DFT results

Crystal & System & Method & Remark & Strain energy relative to the stress-free cell [meV per formula unit] & Mean in-plane stress (positive if tensile) [GPa] \\
\hline
Ruddlesden-Popper-type Sr$_{5}$Ti$_{4}$O$_{13}$ & (001) film at -0.5% biaxial strain, space group Ccce & GGA-PBEsol & not checked against measurements & 12.6 & -1.5 \\